First-principles data

| Formula | Space group | System | Method | Remark | Result |
|---|---|---|---|---|---|
| ZrSe2 | - | ultrathin sheet | GGA-PBEsol | - | ionization potential 5.53 eV |
| K2HfF6 | Fm-3m, No. 225 | - | HSE06@PBE | - | theoretical smallest direct gap 9.437 eV |
| CoPt2PdSi4 | Pm, No. 6 | -2% biaxial strain in the (100) plane | PET-OMat-S (machine-learned potential) | - | volume 14.1 Å³ per atom |
| Ga2TeSe | - | ultrathin sheet, +1% biaxial strain in its plane | GGA-PBEsol | doubtful | ionization potential 5.59 eV |